DFT results

According to BEEF-vdW, an Ag_Cd center (site 3 of 5) in Cd5S5TeZn (space group P3m1) (site fraction 1/20) (remark: doubtful: the moment doesn't fit the electron count, so bands are partly filled on this k-mesh) has a net spin moment of the cell of 0.556 μB and a largest spin moment on one atom of 0.049 μB.
At the r²SCAN level, BaOs4Sb12 skutterudite shows a lattice constant a of 9.402 Å. As measured, it has a = 9.335 Å (filled skutterudite).
According to r2SCAN-L, a Bi_Cd center (4-fold site) in As3Cd4Na (space group R-3m) (site fraction 1/16) (remark: doubtful: it includes the strain energy of another functional's geometry) has a substitution energy of 1.33 eV.
According to PBEsol, the (11-20) surface of Ag2ZrCl6 (space group R-3) (9.9 Å film) has an ionization energy of 6.92 eV.
At the HSEsol level, the (0 1 0) surface plane of BeCd2SeTe2 (space group Imm2) (film thickness 6.4 Å) shows a theoretical smallest direct gap of 1.883 eV.
At the PBEsol level, Au2BaBi4 (space group P42/mnm) shows a density of states within about 0.4 eV of the Fermi level of 0.459 states/eV per atom, a shear modulus (Hill average) of 12.84 GPa, a Young's modulus (Hill average) of 35.97 GPa, an elastic constant C11 of 73.22 GPa, an elastic constant C12 of 57.19 GPa and an elastic constant C13 of 51.62 GPa.
According to r2SCAN-L, a neutral vanadium-on-rhodium antisite (site 3 of 3) in Rh5V3 (space group Amm2) (32-atom supercell) has a density of states within about 0.4 eV of the Fermi level of 1.083 states/eV per atom.
According to PET-OMat-S (machine-learned potential), the (001) surface of CrIrCo2 (space group Cmcm) (4.0 Å film) has a surface energy of 2.36 J/m2.
According to PBEsol+D3(BJ)+SOC, the (10-10) surface plane of AgBa2 (space group P-3m1) (film thickness 16.4 Å) has a density of states within about 0.2 eV of the Fermi level of 0.996 states/eV per atom.
At the HSE06 level, AlKSe2 (space group C2/c) shows a mean distance from Se to its 2 nearest neighbours of 2.393 Å.
At the HSE06 level, a P_S center (site 2 of 4) in a sheet of Mo3S4Se4Ta (site fraction 1/12) shows a substitution energy of 1.77 eV.
According to PBEsol, a neutral V_Ru center (site 2 of 2) in O6PbRu2Sn (space group R3) (30-atom supercell) (remark: doubtful: it relaxed to a cell whose proportions differ from the given one's by over 8%) has a density of states within about 0.4 eV of the Fermi level of 0.564 states/eV per atom, a spin polarisation near the Fermi level of -11.31 %, a net spin moment of the cell of 3.864 μB and a largest spin moment on one atom of 0.857 μB.